DFT-r2SCAN run on monoclinic Zn2Sn2SbP3 (#5) finished: energy of the cheapest swap of two unlike atoms = 0.68 eV
DFT-r2SCAN run on orthorhombic FeSn3 (#64) finished: energy of the cheapest swap of two unlike atoms = 1.71 eV